Simulation summary

We ran r2SCAN meta-GGA on tetragonal RuNi2YB (P4/mmm) and found that its λ_dip (reflectance) is 700 nm and its minimum reflectance of the dip is 53 %.

We ran r2SCAN meta-GGA on tetragonal Au4MgY2Si3 (P-4m2) and found that its λ_dip (reflectance) is 620 nm and its minimum reflectance of the dip is 46 %.

We ran r2SCAN meta-GGA on Ba3Pd4Si4 (Immm) and found that its λ_dip (reflectance) is 420 nm and its minimum reflectance of the dip is 28 %.

We ran r2SCAN meta-GGA on rhombohedral Zr2PS (R3m) and found that its λ_dip (reflectance) is 400 nm and its minimum reflectance of the dip is 28 %.

We ran r2SCAN meta-GGA on rhombohedral Al6PtY2Ge4 (R-3m) and found that its λ_dip (reflectance) is 460 nm and its minimum reflectance of the dip is 43 %.

When tetragonal ZnIrRhNb (I-4m2) is calculated with r2SCAN meta-GGA, the λ_dip (reflectance) is 580 nm and the minimum reflectance of the dip is 53 %.

When Sr4In5Ge2 (P2/m) is calculated with r2SCAN meta-GGA, the λ_dip (reflectance) is 690 nm and the minimum reflectance of the dip is 46 %.

When tetragonal SnAuCu2Se4 (I-42m) is calculated with r2SCAN meta-GGA, the λ_dip (reflectance) is 560 nm and the minimum reflectance of the dip is 21 %.

When orthorhombic SnLaSb2 (C222_1) is calculated with r2SCAN+rVV10, the λ_dip (reflectance) is 420 nm and the minimum reflectance of the dip is 52 %.

When orthorhombic NiMg2Sc (Cmcm) is calculated with r2SCAN meta-GGA, the λ_dip (reflectance) is 620 nm and the minimum reflectance of the dip is 58 %.

We ran r2SCAN meta-GGA on tetragonal AlCo8 (I4/mmm) and found that its λ_dip (reflectance) is 420 nm and its minimum reflectance of the dip is 54 %.

When orthorhombic ZnPdY (Cmcm) is calculated with r2SCAN meta-GGA, the λ_dip (reflectance) is 410 nm and the minimum reflectance of the dip is 32 %.